monoclinic PdAgF4 [C2/c], selenium substitutional on fluorine (2-fold site), 1 in 16 by AM05 -> DOS within ~0.4 eV of EF 0.325 states/eV per atom
Mg4MnPd5 [P4/mmm], (110) surface, 6.4 Å film by DFT-PBEsol (remark: not the ground state) -> work function Φ 4.17 eV
CuAsSe2 [Pnma] by MACE-MPA-0+D3(BJ) (machine-learned potential) -> formation energy per atom -0.13 eV atom⁻¹ [observed: CuAsSe2 (phase not stated): formation enthalpy = -73.8 kJ/mol (298 K, EMF)]
tetragonal Pt4NiAg(110) surface [P4/mmm], 5.8 Å film by DFT (r2SCAN) (remark: doubtful: it includes the strain energy of another functional's geometry) -> surface energy 2.01 J/m^2
monoclinic Nb5AlSn2 [C2/c] by hybrid DFT (HSE06) (remark: doubtful: the cells may differ in a second way, such as a distortion that only some of them made, so their differences needn't come from the stated change) -> DOS within ~0.4 eV of EF 0.455 states/eV per atom
cubic ScAgZn2(110) surface [F-43m], 11.3 Å film by HSE03 -> calculated energy gap 0.00 eV
tetragonal Ta4Al5 [I4/mmm], zinc substitutional on aluminum (next to 8 Al and 4 Ta), 1 in 15 by DFT (r2SCAN) -> unit-cell edge length a 8.840 Å, length of lattice vector c 3.754 Å, ⟨d⟩ from the doped site to its 12 NNs 2.828 Å, atomic volume change ΔΩ/Ω0 -0.206 %
trigonal CuZnOS [P3m1] by vdW-DF2 (remark: doubtful: it includes the strain energy of another functional's geometry) -> formation energy per atom -0.82 eV atom⁻¹
hexagonal Ti4AuN3 [P6_3/mmc] by DFT (r2SCAN) -> unit-cell edge length a 3.000 Å, length of lattice vector c 23.37 Å
cubic Ra2IrNiO6 [Fm-3m], neutral oxygen vacancy, 30-atom cell, from the pure elements by DFT-PBEsol -> defect formation enthalpy ΔHf 2.45 eV
rhombohedral Sr4N2BrI [R-3m], neutral strontium vacancy (site 1 of 2), 32-atom cell by DFT-PBEsol -> net spin magnetisation per cell 2 μB, largest atomic spin magnetic moment 0.513 μB
monoclinic SiC [Cm] by TM -> DOS within ~0.4 eV of EF 0.077 states/eV per atom
ZrAu6Ag [C2/m], neutral Ag vacancy, 32-atom cell, from the pure elements by hybrid DFT (HSE06) (remark: doubtful: it includes the strain energy of another functional's geometry) -> defect formation enthalpy ΔHf 0.96 eV
HfIn2, film with its surfaces parallel to the (010) planes, about 14 Å thick, with Al for the outermost In by HISS -> work function Φ 4.01 eV
orthorhombic Sr4Mg3 [Cmmm], cadmium substitutional on magnesium, 1 in 12 by r2SCAN-L -> DOS within ~0.4 eV of EF 1.080 states/eV per atom
trigonal Sr2Ca4La [P3m1] by DFT (r2SCAN) -> unit-cell edge length a 3.991 Å, length of lattice vector c 23.25 Å, ρ_calc 2.456 g/cm^3, average nearest-neighbour interatomic distance 3.950 Å, shortest interatomic contact 3.901 Å
trigonal Sn3Pt2S8Se2 [P3m1] by r2SCAN+D3(BJ) -> unit-cell edge length a 3.643 Å, length of lattice vector c 28.49 Å
cubic TaCo4Cu [F-43m] by PBEsol+DMFT -> highest long-lived on-site d-electron moment in the paramagnetic (PM) phase 0.410 μB, instantaneous d-shell moment (maximum over sites) 1.492 μB
Pt7Ge [Fm-3m], neutral Ge vacancy, 32-atom cell by DFT (r2SCAN) -> mean outward NN displacement Δr around the defect -0.047 Å, largest displacement magnitude among host-lattice atoms 0.047 Å
tetragonal Ag5Cu2(101) surface [I4/mmm], 11.3 Å film by rMS-RPBEl -> DOS within ~0.2 eV of EF 0.278 states/eV per atom
triclinic Cd3Zn3SeTe5 [P1], indium substitutional on cadmium (site 2 of 3), 1 in 6 by DFT (r2SCAN) -> calculated largest Eg near the Fermi energy 0.750 eV, calculated energy separation between the highest filled and lowest empty states 0.000 eV
tetragonal Ba4BiSe2 [I4_1/amd], sulfur substitutional on selenium, 1 in 8 by r2SCAN+SOC -> DOS within ~0.4 eV of EF 0.646 states/eV per atom
Ti2Ta5 [I4/mmm], (100) surface, 8.2 Å film by hybrid DFT (HSE06) -> calculated energy gap 0.00 eV
YAuSi [P-6m2], (11-20) surface, 8.5 Å film by DFT (LDA) -> work function Φ 4.21 eV
hexagonal Y3RhGa3Sn2(10-10) surface [P-62m], 18.6 Å film by DFT (LDA) -> DOS within ~0.2 eV of EF 0.399 states/eV per atom
monoclinic PdNiAu2Sn6(010) surface [P2_1/c], 12.8 Å film by DFT (r2SCAN) -> work function Φ 4.35 eV
tetragonal Ni2GeO4 [I4_1/amd], silicon substitutional on germanium, 1 in 4 by DFT (r2SCAN) -> unit-cell edge length a 5.785 Å, length of lattice vector c 8.184 Å, ⟨d⟩ from the doped site to its 4 NNs 1.663 Å, atomic volume change ΔΩ/Ω0 -1.617 %
orthorhombic BaCu3O4 [Cmmm], magnesium substitutional on copper (site 1 of 2), 1 in 12 by DFT-PBEsol -> unit-cell edge length a 5.512 Å, unit-cell parameter b 10.94 Å, length of lattice vector c 3.911 Å, ⟨d⟩ from the doped site to its 4 NNs 1.963 Å, atomic volume change ΔΩ/Ω0 0.190 %
tetragonal InAl4PSb4(100) surface [I-4], 19.2 Å film by hybrid DFT (HSE06) -> calculated lowest direct bandgap 1.262 eV
trigonal BaRuV2O8(10-10) surface [P-3m1], 14.3 Å film by DFT-PBEsol -> net magnetic moment μ 0.18 μ_B/atom
monoclinic YAgS2(100) surface [C2/m], 13.0 Å film by r2SCAN+D3(BJ)-ATM+SOC -> ionization potential 5.09 eV
orthorhombic In3Ga2As3Sb2(010) surface [Imm2], 8.7 Å film by hybrid DFT (HSE06) -> calculated energy gap 0.94 eV